Crystal	Symmetry	System	Theory	Remark	Substitutional energy [eV]
Sb8Se3	C2/m	Te substituting for Se (3-fold site), 1 in 9	MS-PBEl	doubtful: it includes the strain energy of another functional's geometry	0.08
Ru₂Al₃	I4/mmm	Nb-on-Ru substitution (Nb_{Ru}), 1-in-10 replacement	r²SCAN	-	1.80
zincblende GaAs	F-43m	Ir-on-Ga substitution (Ir_{Ga}), 1-in-16 replacement	PET-OMat-S (machine-learned potential)	-	1.99
chalcopyrite CuGaTe2	I-42d	Ge substituting for Cu, 1 in 16	PET-OMat-S+D3(BJ) (machine-learned potential)	-	1.48
hexagonal ZnTiO₃	-	Se-on-Ti substitution (Se_{Ti}), 1-in-8 replacement	r²SCAN	-	8.95
IrPt₂	P-3m1	Fe-on-Ir substitution (Fe_{Ir}), 1-in-9 replacement	PBEsol	-	-0.69
RuAl₆	Cmcm	Co-on-Ru substitution (Co_{Ru}), 1-in-4 replacement	LDA	doubtful: it includes the strain energy of another functional's geometry	0.78
HfNb₂C₃	P-3m1	Mo-on-Nb substitution (Mo_{Nb}), 1-in-8 replacement	LDA	doubtful: it includes the strain energy of another functional's geometry	1.40
Pd₂AuZn	P4/mmm	Hg-on-Au substitution (Hg_{Au}), 1-in-8 replacement	AM05	doubtful: it includes the strain energy of another functional's geometry	-0.33
Sc₂Rh₅CuB₂	P4/mbm	Ni-on-Cu substitution (Ni_{Cu}), 1-in-4 replacement	r²SCAN+rVV10	-	0.36
HgZn2Te3	Pm	Ga substituting for Zn (site 4 of 4), 1 in 8	r²SCAN+rVV10	-	1.11
Sn₃Si₁₃	Cm	Co-on-Si substitution (Co_{Si}) (site 5 of 13), 1-in-26 replacement	MS2	doubtful: it includes the strain energy of another functional's geometry	1.99